Calculated properties

* pristine β-Ga2O3(010), surface O atom (bonded to Ga, and to Mo of the adsorbate; 1.1 Å above the adsorbate-free surface's top heavy atom) beside reacted MoO2Cl2 (split into ClMoO2 (on Ga and O) and Cl (on Ga)), 0.73 nm⁻² coverage: r²SCAN+rVV10 (remark: the surface is metastable, as it has a lower form; other products may be lower) bond distance R(O–Ga) 1.88 Å, O(surface)-Mo(adsorbate) bond distance 1.80 Å